Simulation summary

## MnCr3Co intermetallic (I4mm)
r2SCAN meta-GGA results
remark: doubtful
density of states within about 0.2 eV of the Fermi energy: 0.689 states/eV per atom
spin polarization near the Fermi level: -14.42 %
maximum spin magnetic moment on a single atom: 3.389 μB

## lithium manganese oxide (LiMnO4) (Cmcm)
r2SCAN meta-GGA results
median energy of optical excitations: 4.263 eV

## Lu6As3Sb2Bi (C2/m)
SevenNet-0 (machine-learned potential) results
incompressibility: 69 GPa

## cesium indium fluoride (Cs3InF4) (R3m)
AM05 results
theoretical bandgap energy: 3.24 eV

## Ga2Al2PAs3 (P3m1), +1% uniaxial strain along [0001]
HSE06 hybrid DFT results
average volume per atom: 22.4 Å³ per atom

## iron cobalt nickel germanide (Fe2CoNiGe8) (Immm)
OFR2 results
net magnetization: 0.11 μB/atom

## K2PdNiH6 (P-3m1)
DFT (PBEsol) results
remark: without LO-TO splitting
highest phonon wavenumber at q = 0 (without LO–TO splitting): 1515 cm^-1

## LaMnTiSi2 (I-4m2)
DFT-LDA results
stiffness matrix element C13: 87.60 GPa
stiffness matrix element C33: 198.3 GPa
stiffness matrix element C44: 79.47 GPa
maximum spin magnetic moment on a single atom: 1.575 μB
magnetocrystalline anisotropy energy E_MCA (positive favors an easy axis): 0.012 meV per atom
MAE per unit volume (positive for easy-axis anisotropy): 0.110 MJ/m³

## CdBa2Ge2O7 (P-421m), on the lattice of Ba2CuGe2O7
DFT (PBEsol) results
electron band mass: 0.38 m₀

## AlIn2PAs2 (P3m1)
HSE06 hybrid DFT results
lattice constant a: 4.162 Å
length of lattice vector c: 20.46 Å
density ρ: 4.733 g/cm^3
average distance from each atom to its closest neighbor: 2.516 Å
min. Al–1NN distance: 2.447 Å
d_max from Al to its first coordination shell: 2.516 Å

## C10H12N4O5Se (P1)
rVV10 results
lowest zone-center optical phonon frequency (negative if imaginary): 64.91 cm^-1

## HgSnBi2 intermetallic (Fm-3m)
PET-OMAD-S (machine-learned potential) results
lowest zone-center optical phonon frequency (negative if imaginary): 52.82 cm^-1